Computed values

1. Al(111) (clean surface), ordered monolayer of the carboxylic acid C8H8O2 (R-COOH → RCOO* + ½ H2, R = benzyl): BEEF-vdW on rev-vdW-DF2 geometries (remark: this kind of calculation missed its lab check) surface coverage that minimizes the energy per molecule (out of 3.63, 4.15 and 4.84) 3.63 molecules/nm²
2. ZrO2 [P21/c, monoclinic], baddeleyite structure, axes a < b < c, β = 99°, in shear on (110) along [001], other stresses relaxed: HSE06 on r2SCAN geometries (remark: on a coarse k-mesh that may miss the band edges) bandgap at the r2SCAN peak stress 5.27 eV
3. gas-phase dissociative ionization e⁻ + PtCl2(PMe3) → PtCl2 + PMe3⁺ + 2 e⁻: PBE0-D3(BJ)//ωB97X-D3(BJ) (remark: not checked against measurements) thermochemical threshold E_th(0 K) 10.66 eV
4. CoCp(CO)2 adsorbed on bare Cu(100), coverage 0.99 per nm², intact: vdW-DF2 (remark: the same calculation in r2SCAN+rVV10 missed its lab check; partly dissociated, with a bond stretched by over 18%) adsorption energy, defined as E(adsorbate/surface) − E(surface) − E(free adsorbate) -0.60 eV
5. hydroxylated monoclinic HfO2 (001) facet with 7.6 μ-OH groups per nm², N atom (in C7H12HfNO; bonded to 2 C and Hf, and to Hf of the surface) of the adsorbed product of the step O-Hf(C5H5)(NMe2)2* + H2O → O-Hf(C5H5)(NMe2)(OH)* + HNMe2 (earlier: HfCp(NMe2)3 binds at O-H and loses NMe2 as HNMe2), coverage 0.95 per nm²: r2SCAN ΔSCF on r2SCAN+rVV10 geometries (remark: not checked against measurements; the product may have lower forms) N 1s core-level shift (CLS) vs. N bonded to 2 C and Hf in gas-phase CpHf(NMe2)3, averaged over 3 such atoms -0.04 eV, initial state contribution to the N 1s XPS shift relative to N bonded to 2 C and Hf in HfCp(NMe2)3 vapour, mean of 3 such atoms 1.02 eV, relaxation contribution to the N 1s BE shift relative to N bonded to 2 C and Hf in the free HfCp(NMe2)3 molecule, a mean over 3 such atoms -1.06 eV
6. surface reaction ZrF2* + H* ⟶ ZrF* + HF* over a ZrSi2(021) slab with Si termination, in the c < a < b axis setting: rev-vdW-DF2 (remark: the saddle is only one stage's, and another may be higher; DFT didn't follow the whole path) breaking Zr-F bond distance at the TS 3.34 Å, length of the forming F-H bond in the transition state 0.94 Å, absolute value of the transition-state imaginary frequency, frozen slab 46 cm⁻¹, net adsorbate charge at the transition state from Bader analysis 0.84 e, ZPVE correction to the forward barrier height 0.04 eV
7. SiF4 on the clean bixbyite In2O3(111) surface, coverage 0.56 per nm², reacted: split into SiF3 (on O) and F (on In), 1 Si-F bond opened: r2SCAN+rVV10 (remark: not checked against measurements; other products may be lower) reactive adsorption energy from the gas (negative if exothermic) -1.95 eV
8. (101)-oriented alpha-cristobalite SiO2 with a silanol number of 4.9 OH/nm2 (all single silanols), reaction O-W(NtBu)2(NMe2)* + H2O → O-W(NtBu)(NHtBu)(NMe2)(OH)* (addition across a double bond; following O-H* + W(NtBu)2(NMe2)2 → O-W(NtBu)2(NMe2)* + HNMe2; the grafted W is bonded to one O of the surface), 1.63 nm² cell: rev-vdW-DF2//r2SCAN+rVV10 (remark: not checked against measurements) adsorption energy prior to reaction (negative values indicate binding) -0.71 eV, ΔE_rxn (separated reactants → product) -0.74 eV, ΔE from the isolated reactants to the product at the lowest-energy site found -0.79 eV
9. IrSi [Pnma, orthorhombic], interstitial phosphorus atom, most stable site, P takes a site of Si and pushes that atom out, P next to 6 Ir and 2 Si, host Si displaced off the lattice sites: r²SCAN lowest of the three local vibrational mode energies of P (host atoms fixed) 38 meV, P vibrational energy ħω (middle of three modes, frozen host lattice) 44 meV, ħω_max of the three P modes (fixed host) 51 meV
10. amorphous In-Ga oxide (In:Ga = 1:1), Ga atom (bonded to 4 O at 1.82 to 1.91 Å) (the 2nd highest in coupling of 3 such), defect-free, quenched sample 6: LAK on r2SCAN geometries (remark: such values missed their lab check; a learned potential made the glass) gallium-71 quadrupolar coupling C_Q 12.4 MHz
11. zinc-blende BP [F-43m], K on B's site: r2SCAN with HSE06 band edges highest stable charge state 1 e
12. Si2H6(ads) on (Co,Si)-terminated CoSi(100) with Cl preadsorbed at 8.5 nm⁻², 1.17 nm² cell: optB88-vdW//rev-vdW-DF2 (remark: the same calculation in rev-vdW-DF2 missed its lab check on clean surfaces; the surface itself rearranges; it may split as it lands) energy of adsorption (negative = exothermic) -0.41 eV
13. rutile SnO2 [P42/mnm, tetragonal], indium substitutional on tin, charge 0, spin 1/2, about Cs symmetry, nucleus: Sn with 6 O at 2.04 to 2.08 Å, 4.89 Å from the atom with the most spin, mean of 2 alike: PBEsol on HSE06 geometries spin density integrated over the atom's Voronoi cell -0.001 electrons
14. diffusion of Zr along the coincidence interface between Ir(111) and Ti-terminated TiN(111), matched at 16:13 surface cells, rotated by 13.9°, TiN strained by 0.8% and 0.8%: PBEsol (remark: the same calculation in r2SCAN missed its lab check; an idealized interface; metastable, as the host can rebuild around the defect) Q = E_f + E_m along [-101] (E_f = 0 if no defect must form) 3.99 eV, Q = E_f + E_m along [1-21] (E_f = 0 if no defect must form) 3.99 eV, activation energy difference relative to bulk diffusion, along the easiest direction -0.47 eV, Q_gb,min − Q_bulk + E_seg -0.50 eV
15. wurtzite GaN with Sr on 16.7% of the cation sites and Ge on 16.7% of the cation sites, stress-free, one quasi-random Ga32Sr8Ge8N48 cell, uniform polarization reversal through the layered hexagonal structure: r2SCAN+rVV10 V_TS per cation 25.22 Å^3, c/a at the transition state 1.413, calculated E_gap (at the transition state) 0.88 eV
16. interstitial H near the SiO2/Si0.5Ge0.5(001) interface, with the Si0.5Ge0.5 strained to Si, 1.1 Å into the amorphous SiO2 from interface 2, bonded to 2 Si at charge +1, bonded to 1 Si at charge -1: HSE06 (remark: one site in one model; its depth differs with its charge) net magnetic moment (spin only) in charge state +1 0.00 μ_B, nearest-neighbor distance of the H atom, to Si, charge state +1 1.609 Å, partial charge of the hydrogen atom from intrinsic atomic orbitals, charge state +1 -0.17 e
17. rutile GeO2 [P42/mnm], F on O's site next to a vacancy of O, charge 0, spin 1/2, about C2v symmetry, nucleus: O with 3 Ge at 1.87 to 1.98 Å, 1.98 Å from the atom with the most spin, mean of 2 alike: HSE06 local p-channel spin population (PAW-sphere projection) 0.008 electrons
18. Si–Ge bond cleavage in SiH3-GeH3 (a cluster model of SiGe) by aqueous F⁻ in the presence of NH4⁺, 3 further explicit waters, etchant at 1 mol/L, its parts already together, associative path: ωB97M-V/SMD//B3LYP-D4 (remark: this method missed its lab check) complexation free energy at 25 °C (reactant complex minus separated reactants) 32.0 kJ/mol, activation free energy from the separated reactants to the first transition state (Si–F bond formation) at 25 °C 67.2 kJ/mol, ΔG of the first intermediate (adduct) vs. separated reactants at 25 °C 47.0 kJ/mol, ΔG of the second intermediate vs. separated reactants (bond broken, new group bound to the center, 25 °C) 62.1 kJ/mol, ΔG(INT3) vs. separated reactants (bond broken, new group on the center, 25 °C) 61.3 kJ/mol, Gibbs free energy of the fourth transition state (H transfer) relative to the separated reactants at 25 °C 73.7 kJ/mol
19. bare a-InGaZnO4, band of the rock of CH3 bonded to Al (the higher in wavenumber of 2 such; one mode per cell) at the reacting site after the step AlMe2* → AlMe* + Me* (earlier: AlMe3 monomer dissociates at its bond to Me), 1.2 nm² cell: rev-vdW-DF2 (remark: such values missed their lab check in r2SCAN+rVV10; one small patch, and a learned potential made the glass; the product may have lower forms) harmonic vibrational wavenumber ν̃ 690 cm⁻¹
20. amorphous indium gallium zinc oxide with an atomic ratio of In:Ga:Zn = 4:1:1, O atom (bonded to 2 In and 1 Ga; 2.73 Å from the defect) at interstitial H (charge +1; as a hydroxyl; nearest metals Zn at 2.5 Å, In at 2.6 Å, In at 2.6 Å, In at 3.3 Å and Zn at 3.4 Å): LAK on r2SCAN geometries (remark: such values missed their lab check; a learned potential made the glass) C_Q(¹⁷O) 4.94 MHz
21. amorphous indium gallium zinc oxide with an atomic ratio of In:Ga:Zn = 2:3:1, In atom (neighbours O at 2.12, 2.12, 2.18, 2.19, 2.22 and 2.23 Å; nearest metal Ga at 3.14 Å; 2.6 Å from the defect) at interstitial H (charge +1; as a hydroxyl; nearest metals Ga at 2.5 Å, In at 2.6 Å, In at 2.8 Å, In at 2.8 Å and In at 3.1 Å): HSE06 on r2SCAN geometries (remark: such values missed their lab check, which had only other elements; a learned potential made the glass; the sign means little, as η is near 1) indium-115 quadrupolar coupling C_Q 89 MHz, asymmetry η_Q of the quadrupole coupling tensor 0.88
22. reaction Si2Cl6* → 2 SiCl3* on Si-terminated C54-TiSi2(111) precovered with 3.3 (Cp) per nm², 1.82 nm² cell: r2SCAN+rVV10//rev-vdW-DF2 (remark: the same calculation in rev-vdW-DF2 missed its lab check on clean surfaces' barriers; only an estimate, as no saddle converged; the clean surface's cell may differ in width; the clean surface's value is doubtful; it binds differently on the clean surface) change in transition-state energy from the clean surface, with both energies relative to the gas 1.34 eV
23. gas-phase dissociative electron attachment e⁻ + Si(OMe)3(dmp) → Si(OMe)3 + dmp⁻, dmp: 3-dimethylaminopropyl: r2SCAN-D4//ωB97X-D3(BJ) (remark: not checked against measurements) thermochemical threshold E_th(0 K) 3.78 eV
24. single Ru atom adsorbed at an A-type, square-microfaceted step of Pd(111): RPBE (remark: the adatom is metastable, as it's lower once it enters or rearranges the surface; the slab's magnetism may be an artefact) E(step foot) − E(terrace) -0.963 eV
25. rutile cell of 16 TiO2 formula units with 1 Ti replaced with Ga and 1 Li inserted interstitially, lowest arrangement found, stress-free, space group Cm, the ideal rutile cell's axes a ≤ b: PBEsol (remark: the same calculation in r2SCAN+rVV10 missed its lab check; the rutile cell can't hold a distortion that may lower it; undoped rutile TiO2 comes out much too soft) frequency of the soft mode polarized along a 97 cm⁻¹, frequency of the soft mode polarized along b 77 cm⁻¹, frequency of the soft mode polarized along c 87 cm⁻¹, Δε_soft/ε_ion along a 0.15, fraction of the b-axis ionic permittivity due to the soft mode 0.22, proportion of the ionic dielectric response along c arising from the soft phonon 0.24
26. reaction MoH2(cyclo[CCHCHCHCH])(Cp)* → MoH2(Cp)* + cyclo[CCHCHCHCH]* on Mo(321): harmonic transition-state theory on RPBE//rev-vdW-DF2 (remark: an adsorbate's ring lies on the surface, and has nearly left its metal) log10(k_1/s⁻¹), forward step, T = 200 °C 10.0, log10(k_1/s⁻¹), forward step, T = 300 °C 10.5, log10(k_1/s⁻¹), forward step, T = 400 °C 10.9
27. CH3CH(CH3)N* → CH3C(CH3)N* + H* on the Al-terminated NiAl(100) surface: r2SCAN+rVV10//rev-vdW-DF2 (remark: the same calculation in rev-vdW-DF2 missed its lab check) activation energy from the adsorbed reactant 0.13 eV
28. AlAs [F-43m, cubic], Al vacancy at the Al-core 30° Shockley partial, Burgers vector 1/6⟨112⟩, line along ⟨110⟩, glide plane (111), core structure: glide set, with its core atoms paired along the line, one defect per 16.1 Å of line: r²SCAN (remark: this method missed its lab check in Si; the core shifts or is rebuilt, so it depends on the defects' spacing) E_b to the dislocation (q = 0, E_b > 0 attractive) 2.76 eV
29. HfSiO4 [I41/amd], Si on Hf's site next to a vacancy of Hf, in its lowest form at each charge: r²SCAN (remark: the supercell may bias an open shell's anisotropy; not checked against measurements) lowest principal value of the force dipole tensor at defect charge q = -1, Fermi level at the top of the valence band (positive when it dilates the crystal) -0.4 eV, intermediate principal component of the defect elastic dipole in charge state -1, Fermi energy at the valence-band maximum, positive for a defect that expands the host 7.5 eV, highest elastic dipole principal value for the defect with charge -1, Fermi level at the top of the valence band (expansion positive) 20.2 eV
30. AlN(0001) surface with 3/4 of the topmost Al atoms terminated by OH and the remaining 1/4 by H2O, Si atom (bonded to 4 Cl, and to O of the surface) of intact adsorbed SiCl4, coverage 1.00 per nm²: HSE06 ΔSCF on r2SCAN+rVV10 geometries (remark: not checked against measurements; the slab has an unscreened polarization field; the surface is metastable, as it has a lower form; partly dissociated, with a bond stretched by over 18%; a bond of the surface opens) Si 2p3/2 binding energy shift relative to Si bonded to 4 Cl in gas-phase SiCl4 -2.19 eV
31. 4H-SiC, defect pair of a titanium substitutional on silicon and a gallium substitutional on silicon, 4H polytype, charge 0, spin 1/2, on the hexagonal site of Si and the quasi-cubic site of Si, about Cs symmetry, nucleus: Ti with 4 C at 1.97 to 2.01 Å, part of the defect, 3.7 Å from the atom with the most spin: r2SCAN on HSE06 geometries (remark: probably depends on the cell's size) spin density integrated over the atom's Voronoi cell 0.000 electrons
32. GaAs, defect pair of a zinc substitutional on gallium and a boron substitutional on gallium, charge -1, Cs symmetry, local vibrational mode: the 3rd highest of 3: RPBE at r2SCAN's lattice harmonic mode frequency ω (64-site supercell, Brillouin zone sampled at one point) 491 cm⁻¹